Compound  Space group  Theory  Result
Cs1 Te6 Th2  No. 38  DFT-HSE06  formation enthalpy -1.31 eV/atom
Al7 Cr1 H4 O14  No. 1  r2SCAN+U  atomic volume 7.7 Å³/atom
Mn3 O6 Tl1  No. 12  r2SCAN+rVV10  calculated electronic band gap 0.43 eV
Ga7Te8I5  Pm  DFT-r2SCAN  calculated density 3.43 g/cm3; formation energy with respect to competing phases 24 meV/atom; atomization energy per atom 2.68 eV/atom
Cu1 Mg1 Pd1 Pt1  No. 139  DFT-r2SCAN  calculated density 11.31 g/cm3; formation energy with respect to competing phases 4 meV/atom; atomization energy per atom 4.36 eV/atom; electronic density of states at the Fermi level N(EF) 0.35 per eV per atom
C5 Gd1 Ta4  No. 12  DFT-r2SCAN  B0 267 GPa
K2 Mg1 O6 Si2  No. 121  DFT-r2SCAN  calculated density 2.65 g/cm3; atomization energy per atom 5.46 eV/atom
NbSi  Cmcm  DFT-r2SCAN  atomic volume 15.3 Å³/atom
In1 Te2  No. 164  r2SCAN+rVV10  calculated density 6.81 g/cm3; formation energy with respect to competing phases 112 meV/atom; atomization energy per atom 2.79 eV/atom; electronic density of states at the Fermi level N(EF) 0.54 per eV per atom
NaMgCd3P3  P21/m  DFT-HSE06  calculated electronic band gap 1.01 eV
Ag1 Na1 O6 Os2  No. 15  DFT-r2SCAN  largest local moment 1.12 μ_B; magnetization 0.00 T; absolute value of the spin polarization at EF 0.0 %
Ba3 Mn1 S5  No. 176  r2SCAN+rVV10  calculated electronic band gap 1.11 eV
Co1 Ni2 Pt1  No. 139  DFT-r2SCAN  atomic volume 11.9 Å³/atom
AlZr3O3N3  R-3  DFT-r2SCAN  calculated density 5.42 g/cm3; formation energy with respect to competing phases 88 meV/atom; atomization energy per atom 6.92 eV/atom
I1 K3 Na2 Se4  No. 194  r2SCAN+rVV10  calculated electronic band gap 1.20 eV
GdAuGe  P-6m2  DFT-r2SCAN  largest local moment 7.09 μ_B; magnetization 0.00 T; absolute value of the spin polarization at EF 0.0 %; ferromagnetic stabilization energy relative to the lowest competing magnetic order -10 meV per magnetic atom